Computed values

P3̅m1 HfS₂ with V at 6.2×10²⁰ cm⁻³ on 4.17% of Hf sites, bulk layered structure, periodically repeated neutral impurities, r2SCAN+rVV10 lattice of the pure host, spin-orbit coupling not included by LAK on r²SCAN+rVV10 geometries (remark: not checked against measurements) -> calculated mean energy of the lowest majority-channel V d in-gap level relative to the valence band top 0.14 eV, calculated bottom of the lowest majority-spin V d level in the gap (above the valence band edge) 0.08 eV, calculated upper edge of the lowest majority-spin V d impurity band in the gap above the valence band edge 0.20 eV, occupation of the lowest majority-spin V d level in the band gap 51 %, share on V of the lowest majority-spin V d level in the gap 71 %